| Crystal | Symmetry | Case | Theory | Remark | Equilibrium activation energy Q for diffusion via Al vacancies in the Ti-rich limit, measured from its lowest-energy site [eV] | Activation energy for Al-vacancy-mediated diffusion at equilibrium under Al-rich conditions, referenced to the most stable site [eV] |
|---|---|---|---|---|---|---|
| TiAl3 | I4/mmm | dissolved Sb, rich limits set by the pure elements or spontaneous vacancies, ignoring other compounds | r2SCAN | this method missed its lab check; this route is in doubt | 2.65 | 3.23 |